{"formula": "C substituting for O, with extra H, close to the interface of amorphous Al₂O₃ with bixbyite-type In₂O₃(001)", "case": "6.2 Å inside the bixbyite In₂O₃ layer, measured from interface 1", "xc": "HSE06", "remark": "one site in one model; this method missed its lab check", "isotropic C1̄3 HFC of the atom with the most spin, q = 0 [MHz]": 56.1}
{"formula": "C_Si–H complex near the interface between SiO₂ and the polar faces of 4H-SiC", "case": "interface 2 (SiO₂ on the carbon face, (0001̄), of 4H-SiC), 3.8 Å into the 4H-SiC", "xc": "HSE06", "remark": "one site in one model; the passivant doesn't stay bonded at the defect; this method missed its lab check", "isotropic C1̄3 HFC of the atom with the most spin, q = 0 [MHz]": 104.3}